NbP (niobium monophosphide) (I4$_{1}$md, tetragonal), free-standing 1.21 nm diameter [100] nanowire, 24 atoms per unit cell, composition Nb$_{12}$P$_{12}$, competing magnetic state with local moments up to 0.83 μ_B summing to 0.14 μ_B | RPBE on rescaled r2SCAN geometries (remark: functionals differ widely on its moments) | relative energy per 24-atom cell (above its spin state with moments of up to 0.62 μB that sum to 0.85 μB) 0.007 eV